First-principles data

At the r²SCAN on HSE06 geometries level, N on Si's site next to Se on Si's site in diamond cubic Si [Fd-3m] (charge 0, spin 1/2, about C3v symmetry, nucleus: Si with 1 N at 1.83 Å and 3 Si at 2.36 to 2.43 Å, 4.62 Å from the atom with the most spin, mean of 3 alike) (remark: the cell is far too small for this state; sensitive to the k-mesh; rough, as it's sensitive to the k-mesh; the isotropic part lacks core polarization) shows an isotropic hyperfine constant a(²⁹Si) of -6.27 MHz and an anisotropic ²⁹Si hyperfine constant b (A∥ = a + 2b) of -1.27 MHz.